Computed values

formula  space group  system  method  remark  magnetic moment per atom [μB/atom]  experiment
Al2AgCo  No. 123  collinear AFM, moments changing sign from one (100) plane to the next  DFT-PBEsol  -  0.00  -
VBrCl  No. 8  +1% strain along [100], no Poisson relaxation  optB88-vdW  -  0.00  -
Fe (elemental iron)  No. 139  -0.8% [100] uniaxial strain  DFT-r2SCAN  -  0.00  Fe (bct, I4/mmm): saturation moment per atom = 2.2 μB (40 K, 0.8 nm film on MgO(001), Au capped, polarised neutron reflection)
SnCdCu2O4  No. 164  pressure: 8 GPa  DFT-PBEsol  doubtful  0.07  -